DFT results

low-cristobalite SiO2(101) with 4.9 single silanol groups per square nanometre, reaction O-H* + SiMe3(NMe2) + H2O → O-SiMe3* + HNMe2 + H2O (first ligand exchange), 1.63 nm² surface cell
functional: ωB97M-V//r²SCAN+rVV10 with a CCSD(T) cluster correction
remark: not checked against measurements
E_ads of both co-adsorbed molecules before reaction (negative if bound): -1.59 eV
energy change on going from the separated reactants to the separated products: -1.02 eV
product-complex energy relative to the separated reactants (products adsorbed, not yet desorbed): -2.03 eV
combined desorption energy of both gas-phase products: 1.01 eV